Calculated properties

## OH-terminated α-cristobalite SiO2(101) with 4.9 single Si-OH groups per nm², band of the antisymmetric Si-O stretch of O bonded to Mg and two Si (mixed with the bend of OH bonded to Si; 2 modes per cell) at the reacting site before the step Mg-O-H* + Hf(NMe2)4 → Mg-O-Hf(NMe2)3* + HNMe2 (earlier: MgCp2 binds at O-H and loses Cp as CpH, then H2O replaces the grafted group's Cp with OH, releasing CpH), cell area 1.6 nm²
DFT-PBEsol results
remark: such values missed their lab check in r2SCAN+rVV10; other bonds also changed, which the equation doesn't show
harmonic wavenumber (intensity-weighted mean): 967 cm-1

## hydroxyl-covered monoclinic HfO2(001) with 7.6 bridged OH groups per nm², band of the bend of OH bonded to two Hf (the highest in wavenumber of 4 such; one mode per cell) at the reacting site after the step O-H* + HfCl4 → O-HfCl3* + HCl, cell area 1.1 nm²
DFT-PBEsol results
remark: such values missed their lab check in r2SCAN+rVV10; the product may have lower forms
harmonic wavenumber: 1245 cm-1